NaInGeO$_4$ [I$\bar{4}$]
functional: r2SCAN
remark: without LO-TO splitting
ω$_{max}$(Γ): 802 1/cm

TiAu [P4/mmm]
functional: PBEsol
density of states N(E) averaged over approximately E$_F$ ± 0.2 eV: 1.186 states/eV per atom
mean carrier speed at the Fermi energy: 4.351 10⁵ m/s
free-carrier plasma energy averaged over all directions: 6.618 eV
bare in-plane plasma frequency ω$_p$,ab: 6.991 eV
bare c-axis plasma frequency ω$_p$,c: 5.802 eV
directionally averaged resistivity–mean free path product: 5.642 10⁻¹⁶ Ω m²

ZnCdSn$_2$P$_2$As$_2$ [C2]
functional: r2SCAN
V/N: 25 Å³ per atom

ZnInGaZrN$_4$ [Pm]
functional: r2SCAN
remark: without LO-TO splitting
ω$_{max}$(Γ): 708 1/cm

zinc oxide [F$\bar{4}$3m], +1.2% [001] uniaxial strain
functional: rSCAN
strain energy per atom: 0.360 meV/atom
uniaxial stress (+ tensile, − compressive): 0.715 GPa

Ca$_2$Si$_3$ [C2/m]
functional: MS-B86bl
remark: doubtful
density of states N(E) averaged over approximately E$_F$ ± 0.2 eV: 0.364 states/eV per atom

chalcopyrite silver indium selenide [I$\bar{4}$2d]
functional: PBEsol
lattice parameter a: 6.061 angstrom
cell length c: 11.88 angstrom
theoretical density: 5.791 g/cc
average nearest-neighbor distance: 2.607 angstrom
shortest Ag nearest-neighbor distance: 2.606 angstrom
experiment: a = 6.102, c = 11.69 Å (chalcopyrite, 298 K), density 5.81 g/cm³ (chalcopyrite, X-ray)

LiBaP [P-6m2]
functional: AM05
calculated E$_g$ (direct): 0.656 eV

ordered Ta$_2$W$_{0.5}$Mo$_{0.5}$ [P4/mmm]
functional: LDA
density of states N(E) averaged over approximately E$_F$ ± 0.2 eV: 0.970 states/eV per atom

CaIrGa$_3$ [I4mm]
functional: r2SCAN+SOC
formation enthalpy: -0.5 eV atom⁻¹

AgGaSi$_5$ [P4/mmm]
functional: HISS+SOC
V/N: 17 Å³ per atom

TiVC [Cmmm]
functional: PBEsol
formation enthalpy: -0.6 eV atom⁻¹